Formula, Symmetry, Functional, Result
C10H12MnN6O2Se2, "P21/c, no. 14", r2SCAN+rVV10, "3d-projected electron count per Mn site in the occupied bands 5.2; manganese 3d band centre (filled states only, valence band top at zero) -1.71 eV; 2p-projected electron count per C site in the occupied bands 2.4; carbon 2p band centre (filled states only, valence band top at zero) -6.07 eV; 2p-projected electron count per O site in the occupied bands 5.1; oxygen 2p band centre (filled states only, valence band top at zero) -5.80 eV"
Ba6Pd2I3Br, "C2/m, no. 12", r2SCAN+rVV10, 4p-projected electron count per Br site in the occupied bands 5.8; DOS-weighted average of E − E_F over occupied Br 4p states -6.12 eV